Compound, Space group, Case, Method, Remark, Result, measured
Ti₃Nb, "Amm2, orthorhombic", -, OFR2, -, theoretical band gap 0.00 eV, "Ti3Nb (phase not stated): band gap 0 eV (a metal, no gap)"
Li₂AlGaS₃Se, "P1, triclinic", -, r2SCAN, -, static dielectric constant 7.1, -
RbK₂LaBr₆, "R3, rhombohedral", "(0001) biaxial strain, ε = +1%", MACE-MPA-0+D3(BJ) (machine-learned potential), -, mean atomic volume 41.1 Å3/atom, -
AgCuN₂, "C2/m, monoclinic", -, PBEsol, -, formation energy 1.12 eV atom⁻¹, -
GdSiO, "C2/m, monoclinic", +1% [112̄0] uniaxial strain, HSE06, -, mean atomic volume 17.9 Å3/atom, -
Ca₄SeTe₃, "Cmmm, orthorhombic", -3% [010] uniaxial strain, r2SCAN, -, distance from Te to its farthest first-shell neighbor 3.216 angstrom; ⟨ε_⊥⟩ 0.452 %, -
YZrPd₂, "Amm2, orthorhombic", -, PBEsol, -, lowest ω_opt(Γ) (< 0 if imaginary) 94.53 cm⁻¹, -
AlBAs₂, "P4̄m2, tetragonal", -, r2SCAN, without LO-TO splitting, highest phonon wavenumber at q = 0 (without LO–TO splitting) 631 cm⁻¹, -
CsKGaInCl₆, "R3, rhombohedral", -, r2SCAN+D3(BJ), doubtful: it includes the strain energy of another functional's geometry, formation energy -1.69 eV atom⁻¹, -
lithium tetraselenophosphate (Li₃PSe₄), "P4̄3m, cubic", -, LDA, -, mean atomic volume 28.2 Å3/atom, -
Te₂Se, "R3m, rhombohedral", "(0001) biaxial strain, ε = -1%", r2SCAN0, -, theoretical direct band gap 1.629 eV, -
Al3PSb2, Pmm2, -, PBEsol, -, theoretical direct band gap 0.381 eV, -